First-principles data

- CuMo3 (R-3m): SevenNet-0 (machine-learned potential) lowest optical phonon frequency at Γ (imaginary shown as negative) 47.45 cm⁻¹
- SSeW, sheet: PBEsol lowest optical phonon frequency at Γ (imaginary shown as negative) 202.5 cm⁻¹
- PbSnSSe (P4/mmm), +2% uniaxial strain along [110]: PET-OMat-S (machine-learned potential) lowest optical phonon frequency at Γ (imaginary shown as negative) -114.3 cm⁻¹
- Y2HfNbO7 (Cm): MACE-MPA-0 (machine-learned potential) lowest optical phonon frequency at Γ (imaginary shown as negative) -35.21 cm⁻¹
- CaCsH3 (Pm-3m), +2% biaxial strain in the (111) plane: LDA lowest optical phonon frequency at Γ (imaginary shown as negative) 110.0 cm⁻¹, direction-averaged optical dielectric constant 3.773, zero-frequency electronic refractive index (directional average) 1.942, ne − no 0.004
- GeMgN2 (R3m), +1.5% biaxial strain in the (0001) plane, other dimensions held: PET-OMat-S (machine-learned potential) lowest optical phonon frequency at Γ (imaginary shown as negative) 157.9 cm⁻¹
- wurtzite SiGe (P63mc): PBE lowest optical phonon frequency at Γ (imaginary shown as negative) 67.44 cm⁻¹
- Al3AsSb2 (P3m1), -3% biaxial strain in the (11-20) plane: PET-MAD-S 1.6+D3(BJ) (machine-learned potential) lowest optical phonon frequency at Γ (imaginary shown as negative) 39.01 cm⁻¹
- AlCu2GaO4 (P-3m1): PBE lowest optical phonon frequency at Γ (imaginary shown as negative) 61.00 cm⁻¹, direction-averaged optical dielectric constant 5.643, zero-frequency electronic refractive index (directional average) 2.375
- O3SrTi (P4mm): RPBE+U lowest optical phonon frequency at Γ (imaginary shown as negative) -71.19 cm⁻¹, direction-averaged optical dielectric constant 5.631, zero-frequency electronic refractive index (directional average) 2.373, ne − no -0.013; vs lab value: O3SrTi (Pm-3m): electronic permittivity 6.1 (from refractive index squared); O3SrTi (phase not stated): refractive index 2.38 (4.2 to 300 K), size of the birefringence 0.001 (single crystal, 99% 18O-substituted, ferroelectric, approximate low-temperature maximum, zero field, rotating analyzer)
- WSiC2 (P3m1), +0.75% biaxial strain in the (0001) plane: PET-OMat-S (machine-learned potential) lowest optical phonon frequency at Γ (imaginary shown as negative) 145.3 cm⁻¹
- CsH2NaO2 (Pm): SevenNet-l3i5+D3(BJ) (machine-learned potential) lowest optical phonon frequency at Γ (imaginary shown as negative) -220.4 cm⁻¹